Computed values

At the HSE06 + spin-orbit coupling level, conduction-band electrons in Ag1 B1 O4 Zn2 (space group I-42m) shows a thermopower S with 1e+18 carriers/cm³ at 600 K of -442 uV/K, a thermopower S with 1e+19 carriers/cm³ at 600 K of -248 uV/K and a thermopower S with 1e+20 carriers/cm³ at 600 K of -90 uV/K.

At the r2SCAN + spin-orbit coupling level, electrons in PtGeS3 (space group C2/m) shows a thermopower S with 1e+18 carriers/cm³ at 600 K of -465 uV/K, a thermopower S with 1e+19 carriers/cm³ at 600 K of -272 uV/K, a thermopower S with 1e+20 carriers/cm³ at 600 K of -114 uV/K and a thermopower S with 1e+21 carriers/cm³ at 600 K of -89 uV/K.

At the r2SCAN + spin-orbit coupling level, hole-type charge carriers in C6H6N4O3Pb (space group P-1) shows a thermopower S with 1e+18 carriers/cm³ at 600 K of 750 uV/K, a thermopower S with 1e+19 carriers/cm³ at 600 K of 552 uV/K, a thermopower S with 1e+20 carriers/cm³ at 600 K of 353 uV/K and a thermopower S with 1e+21 carriers/cm³ at 600 K of 154 uV/K.

At the r2SCAN + spin-orbit coupling level, electrons in CaMg5Se6 (space group C2/m) shows a thermopower S with 1e+18 carriers/cm³ at 600 K of -541 uV/K, a thermopower S with 1e+19 carriers/cm³ at 600 K of -345 uV/K, a thermopower S with 1e+20 carriers/cm³ at 600 K of -168 uV/K and a thermopower S with 1e+21 carriers/cm³ at 600 K of -54 uV/K.

At the HSE06 + spin-orbit coupling level, conduction-band electrons in Ba1 C2 O6 Sr1 (space group C2/c) shows a thermopower S with 1e+18 carriers/cm³ at 600 K of -628 uV/K, a thermopower S with 1e+19 carriers/cm³ at 600 K of -431 uV/K, a thermopower S with 1e+20 carriers/cm³ at 600 K of -240 uV/K and a thermopower S with 1e+21 carriers/cm³ at 600 K of -79 uV/K.

According to HSE06 + spin-orbit coupling, electrons in CuPtRhS4 (space group Imma) has a thermopower S with 1e+18 carriers/cm³ at 600 K of -626 uV/K, a thermopower S with 1e+19 carriers/cm³ at 600 K of -429 uV/K, a thermopower S with 1e+20 carriers/cm³ at 600 K of -238 uV/K and a thermopower S with 1e+21 carriers/cm³ at 600 K of -89 uV/K.

At the HSE06 + spin-orbit coupling level, hole-type charge carriers in barium pyrovanadate (Ba2V2O7) (space group P-1) (remark: The holes are so heavy that they may hop rather than move in bands, which the calculation assumes) shows a thermopower S with 1e+18 carriers/cm³ at 600 K of 777 uV/K, a thermopower S with 1e+19 carriers/cm³ at 600 K of 579 uV/K, a thermopower S with 1e+20 carriers/cm³ at 600 K of 380 uV/K and a thermopower S with 1e+21 carriers/cm³ at 600 K of 182 uV/K.

According to HSE06 + spin-orbit coupling, electrons in ZnH2C4O4 (space group C2/c) has a thermopower S with 1e+18 carriers/cm³ at 600 K of -764 uV/K, a thermopower S with 1e+19 carriers/cm³ at 600 K of -566 uV/K, a thermopower S with 1e+20 carriers/cm³ at 600 K of -368 uV/K and a thermopower S with 1e+21 carriers/cm³ at 600 K of -170 uV/K.

At the r2SCAN + spin-orbit coupling level, hole-type charge carriers in As2 Hf1 O8 Sr1 (space group C2/m) shows a thermopower S with 1e+18 carriers/cm³ at 600 K of 798 uV/K, a thermopower S with 1e+19 carriers/cm³ at 600 K of 600 uV/K, a thermopower S with 1e+20 carriers/cm³ at 600 K of 401 uV/K and a thermopower S with 1e+21 carriers/cm³ at 600 K of 202 uV/K.

According to HSE06 + spin-orbit coupling, hole-type charge carriers in Al1 Ca1 O6 Sc1 Si1 (space group C2) (remark: The holes are so heavy that they may hop rather than move in bands, which the calculation assumes) has a thermopower S with 1e+18 carriers/cm³ at 600 K of 794 uV/K, a thermopower S with 1e+19 carriers/cm³ at 600 K of 595 uV/K, a thermopower S with 1e+20 carriers/cm³ at 600 K of 396 uV/K and a thermopower S with 1e+21 carriers/cm³ at 600 K of 195 uV/K.

At the r2SCAN + spin-orbit coupling level, hole-type charge carriers in Ba2 Hf2 O7 Sr1 (space group I4/mmm) shows a thermopower S with 1e+18 carriers/cm³ at 600 K of 840 uV/K, a thermopower S with 1e+19 carriers/cm³ at 600 K of 641 uV/K, a thermopower S with 1e+20 carriers/cm³ at 600 K of 443 uV/K and a thermopower S with 1e+21 carriers/cm³ at 600 K of 246 uV/K.

According to r2SCAN + spin-orbit coupling, electrons in Cu3NbO4 (space group I-42m) (remark: The undoped crystal's own electrons and holes change the coefficient by 10 μV/K or more up to 10¹⁹ per cm³ at 300 K, up to 10²⁰ at 600 K and up to 10²⁰ at 900 K, and the second set's often at heavier doping and lower temperature too. Those values hang on the overlap, and on giving electrons and holes the same relaxation time. r2SCAN can close a real gap. HSE06 gives these bands a gap of 1.35 eV) has a thermopower S with 1e+18 carriers/cm³ at 600 K of -71 uV/K, a thermopower S with 1e+19 carriers/cm³ at 600 K of -72 uV/K and a thermopower S with 1e+20 carriers/cm³ at 600 K of -78 uV/K.